Simulation summary

With LDA, we obtain for Sn_Ge in Ca3Ga3Ge2Pd (P31m) (1-in-6 replacement) a density of states within about 0.4 eV of the Fermi energy of 0.369 states/eV per atom.